With HSE06, we obtain for a (01-1)-oriented surface of beta-BaO14P4V2 (terminated by O (out of VO) over V (out of VO) and O, from the bulk band edges) an ionization potential of 6.66 eV.

Calculations on a (31-1)-oriented surface of monoclinic Ba2LaMoO6 [C2/m] (terminated by O over O and O) with r²SCAN+U yield a tensile surface stress averaged over directions of 0.7 N/m.

Calculations on the F self-interstitial in triclinic F7PSn [P1] with r²SCAN+rVV10 with HSE06 band edges yield an emission width at 300 K (electron capture at charge 0) of 0.86 eV.

With HSE06, we obtain for a (001)-oriented surface of monoclinic CuLaMnSe3 [P21/m] (terminated by Se over MnSe, from the bulk band edges) an ionization potential of 5.70 eV.

Calculations on a (001)-oriented surface of triclinic C9H11Cd2NO13 [P-1] (terminated by half a plane of H over H2O) with r²SCAN+rVV10 yield a tensile surface stress averaged over directions of 0.1 N/m.

With r²SCAN, we obtain for a (100)-oriented surface of kukharenkoite-(La) (Ba2C3FLaO9) (terminated by 2 O over O) a surface energy of 0.41 J/m².

Calculations on the (10-10) surface of Zr2Fe3Si [P63/mmc] (ending in Zr2Fe over 2 Fe) with r²SCAN yield a tensile surface stress averaged over directions of 2.7 N/m.

Calculations on a (10-1)-oriented surface of monoclinic AgCa5O6 [C2/m] (terminated by O over Ca5AgO4, from the bulk band edges) with HSE06 yield an electron affinity of 3.23 eV.